DFT results

PBE run on Ni2AuFe [Pmma] finished: density of states within about 0.2 eV of the Fermi level = 0.943 states/eV per atom, spin polarisation near the Fermi level = -65.00 %, largest spin moment on one atom = 2.929 μB
PBE+D3(BJ) run on WTaSe4 [P-6m2], under biaxial strain of +1% in the (0001) plane finished: density of states within about 0.2 eV of the Fermi level = 0.419 states/eV per atom, energy relative to the unstrained cell = 2.540 meV/atom, mean in-plane stress, positive in tension = 2.120 GPa